Simulation summary

RPBE predicts that C at the Σ5 (001) twist grain boundary in fcc Ir (one solute atom per 0.74 nm²) (remark: only its sign in r2SCAN was checked against measurements) has a Rice-Wang change in the work of separation per solute atom (negative if embrittling) (solute left where the cleavage finds it) of -0.68 eV. HSE06 on r2SCAN+rVV10 geometries gives vacancy-compensated Eu-doped Pca2₁ HfO2, Eu on 6.25% of cation sites and vacancies on 1.56% of O sites (stress-free, one quasi-random Hf30Eu2O63 cell, uniform polarization reversal with oxygen crossing the cation planes, through Pbcm) (remark: not checked against measurements) a switching barrier of 186.1 meV per formula unit. ωB97M-V/SMD//B3LYP-D4 predicts that the aqueous cleavage of the Si-Si bond of SiH(SiH3)2-SiH3 (a cluster model of silicon) by F⁻ (no further explicit waters, etchant at 1 mol/L, associative path) (remark: this method missed its lab check; rough, as its top isn't a saddle; with so few waters the barrier may be far off) has a gas-phase electronic part of the Gibbs energy barrier at 25 °C of 101.7 kJ/mol, a continuum solvation part of the Gibbs energy barrier at 25 °C of -32.7 kJ/mol, a zero-point part of the Gibbs energy barrier at 25 °C of -4.5 kJ/mol, a thermal enthalpy part of the Gibbs energy barrier at 25 °C of -0.1 kJ/mol and an entropic (-TΔS) part of the Gibbs energy barrier at 25 °C of -1.3 kJ/mol. r2SCAN with HSE06 band edges gives Be on Zr's site in PbZrO3 [Pbam] (remark: the host's gap is unsure; the carriers probably lie mostly on the host's atoms) a transition level above valence band (0/-2) of 0.68 eV and a transition level below conduction band (0/-2) of 3.17 eV. r²SCAN gives an O atom (bonded to 1 In and 2 Ga at 1.80 to 2.08 Å) in amorphous phase of In-Ga-Zn-O with 4:1:1 cation stoichiometry (defect-free, quenched sample 6) (remark: such values missed their lab check; a learned potential made the glass) a quadrupole coupling C_Q of ¹⁷O of 5.42 MHz and a field-gradient asymmetry η of 0.06. HSE06 on r2SCAN geometries predicts that an O atom (bonded to 1 Ga and 3 Zn; 2.88 Å from the defect) at interstitial H (charge +1; as a hydroxyl; nearest metals Zn at 2.6 Å, In at 2.6 Å, Ga at 2.6 Å, In at 2.7 Å and Zn at 2.8 Å) in glassy InGaZnO4 (remark: such values missed their lab check; a learned potential made the glass; includes a lasting rearrangement of the glass) has a quadrupole coupling C_Q of ¹⁷O of -2.58 MHz. HSE06 on r2SCAN geometries predicts that a Ga atom (bonded to 4 O; 3.79 Å from the defect) at an O vacancy holding one H (charge +1; as H on metal; the missing O was bonded to 3 Ga; nearest metals Ga at 1.9 Å, Ga at 2.0 Å, Ga at 2.3 Å, Ga at 3.4 Å and Ga at 3.4 Å) in non-crystalline Ga-Zn oxide of metal composition Ga:Zn = 5:1 (remark: such values missed their lab check; a learned potential made the glass) has a quadrupole coupling C_Q of ⁷¹Ga of 8.4 MHz. r2SCAN+rVV10 on rescaled rev-vdW-DF2 geometries gives sulfur interstitial in the subsurface region of Ru(10-10) (1.4 S atoms/nm², most stable site 2.15 to 4.3 Å deep) (remark: the same calculation in rev-vdW-DF2 missed its lab check on pure metals; metastable, as a structure with a displaced host atom lies lower) an absorption energy (S taken from gaseous H2S minus H2, negative if exothermic) of 3.84 eV and an energy relative to S on the surface of 6.73 eV.